First-principles data

Within DFT-PBEsol, LiMgCl2Br(100) in No. 11 (12.5 Å thick layer) is found to have an electron affinity of 2.50 eV. Within DFT-HSE06, a substitutional aluminum impurity at the boron site (site 2 of 2) in mercury tetraborate in No. 31 (1 of 16 replaced) (remark: doubtful: it includes the strain energy of another functional's geometry) is found to have a substitution energy of -0.56 eV. Within DFT-PBEsol, sodium zinc arsenate(100) in No. 82 (10.2 Å thick layer) is found to have an ionization energy of 6.93 eV. Au substituting for Cu in stannite Cu2CdSnS4 in I-42m (1 in 8) was studied in DFT-HSE06, where its computed widest gap near the Fermi level equals 1.219 eV and its computed gap between filled and empty levels equals 1.219 eV. Experiment gives undoped Cu2CdSnS4 (tetragonal, I-42m) a band gap of 1.38 eV.